Calculated properties

When a Pt substitutional on Pd in orthorhombic PdAu4Al (Amm2, #38) (1-in-6 replacement) is calculated with r2SCAN+rVV10, the density of states within about 0.4 eV of the Fermi energy is 0.315 states/eV per atom.
When a trigonal Ag4CuIn(11-20) slab (P3m1, #156) (t_film = 8.8 Å) is calculated with PBEsol, the work function Φ is 4.20 eV.
We ran HSE06 on hexagonal IrZnGa (P-62m, #189) (remark: doubtful: it includes the strain energy of another functional's geometry) and found that its enthalpy of formation is -0.40 eV per atom.
We ran r2SCAN on a Ru substitutional on Hf in scheelite hafnium germanate (1-in-4 replacement) and found that its lattice parameter along the a axis is 4.840 Å, its unit-cell parameter c is 10.54 Å, its avg. dopant–NN distance (8 neighbors) is 2.210 Å and its change in average atomic volume is -0.400 %.
We ran PBEsol on a neutral Yb antisite on the Zn site (site 2 of 3) in tetragonal YbZn11 (I4_1/amd, #141) (24-atom supercell) and found that its density of states within about 0.4 eV of the Fermi energy is 1.303 states/eV per atom.
We ran PBEsol on a neutral Lu-on-La antisite (site 2 of 2) in La2YLuO6 (R3) (30-atom cell, from the pure elements) and found that its energy of formation is -0.34 eV.
We ran PBEsol+D3(BJ) on a sheet of Bi2Sb4Se4Te5 (Cm) (1 layer) (remark: doubtful) and found that its valence band maximum below the vacuum level is 4.93 eV.
When tetragonal PdAuSn4 (P4/mmm, #123) is calculated with r2SCAN, the enthalpy of formation is -0.19 eV per atom.